Simulation summary

With DD-RSH-CAM, we obtain for a Mg_Ga center in wolframite-type GaTaO4 a PL FWHM (300 K, electron capture, initial charge 0) of 0.81 eV.
Calculations on the (110) face of MgMo2O5 [Cmcm, no. 63] (2 O termination above O, from the bulk band edges) with r2SCAN+U yield a VBM depth below vacuum of 4.9 eV.
With r2SCAN, we obtain for a hole trapped by its own lattice distortion in KCaF3 [Pnma, no. 62] a polaron stabilization energy of 1.85 eV, an energy level above the valence band maximum of 4.84 eV and an energy cost of the lattice distortion of 2.99 eV.
Calculations on the (101) face of Cu2MgGeSe4 [I-42m, no. 121] (a half layer of Mg termination above Se) with r2SCAN yield an azimuthally averaged tensile surface stress of 0.3 N/m.
Calculations on F on S's site in ZrS2 [P63mc] (site 2a at 0 0 0.12, in the growth that favours it most) with r2SCAN+rVV10 with HSE06 band edges yield an energy of defect formation with the Fermi level at the gap centre of 0.31 eV.
With HSE06, we obtain for the (001) face of Bi3TaO7 [C2221, no. 20] (Bi2O3 termination above O, from the bulk band edges) an EA of 1.8 eV.
Calculations on BaSrAs [P3m1] with r2SCAN+rVV10 yield a formation energy from the elements of -1.0 eV per atom.
With HSE06, we obtain for B_Si-P_Si in β-Si3N4 a transition level ε(0/1+) measured from the VBM of 0.31 eV, a donor ionization energy (0/1+) of 5.47 eV, a transition level ε(2−/0) measured from the VBM of 4.43 eV and a transition level ε(2−/0) measured down from the CBM of 1.35 eV.